Calculated properties

MgCuO2 (Pmn21) was studied in r²SCAN, where its electronic DOS in a window of about ±0.2 eV centered on the Fermi energy equals 0.504 states/eV per atom, its spin polarization near the Fermi level equals -97.11 % and its maximum site-projected spin moment equals 0.634 μ_B.
Within GGA-PBE, ordered Mg0.5Hg0.5La2Se4 (I-4) is found to have a volume per atom of 26.7 Å³ per atom.